First-principles data

We ran HSE06 on LuPt2Si2 (I4/mmm) (r2SCAN structure) and found that its Fermi velocity averaged over the Fermi surface is 6.89 ×10⁵ m/s.

When PdSbTe (P2_13) (r2SCAN structure) is calculated with PBEsol, the Fermi velocity averaged over the Fermi surface is 5.64 ×10⁵ m/s.

We ran LAK on Heusler Ni2ZrGa (Fm-3m) (r2SCAN structure) (remark: the lattice has imaginary phonons at 295 K in one or more functionals) and found that its Fermi velocity averaged over the Fermi surface is 3.45 ×10⁵ m/s.

When hexagonal BaSe3Zr (r2SCAN structure) is calculated with r²SCAN + SOC (remark: without dispersion, so weakly bound layers or chains may lie too far apart; its Fermi surface is small, so slight doping could change this greatly; it has a gap, or nearly one, in some functional, so may be no metal), the Fermi velocity averaged over the Fermi surface is 1.92 ×10⁵ m/s.

We ran LAK on B2Ir2Sr (Fddd) (r2SCAN structure, axes a < b < c) and found that its Fermi velocity averaged over the Fermi surface is 4.86 ×10⁵ m/s.

We ran HSE06 on Li3Tl (Fm-3m) (r2SCAN structure) and found that its Fermi velocity averaged over the Fermi surface is 10.3 ×10⁵ m/s.

When ClGa4La3 (I4/mcm) (r2SCAN structure) is calculated with HSE06, the Fermi velocity averaged over the Fermi surface is 5.51 ×10⁵ m/s.

When cubic H2Lu (r2SCAN structure) is calculated with r2SCAN, the Fermi velocity averaged over the Fermi surface is 7.88 ×10⁵ m/s.